First-principles data

According to r²SCAN + one-dimensional multiphonon theory with HSE06 coupling, Ti_Zr in m-zirconium oxide (spin state with total moment 1 μB for defect charge -1 and 2 μB for defect charge -2) (remark: one charge would lose its carrier to a band; from an extrapolated curve; such values missed their lab check badly, and real capture can be far faster) has an electron-capture cross section of the -1 charge state at 300 K, direct multiphonon process of 3.2e-19 cm².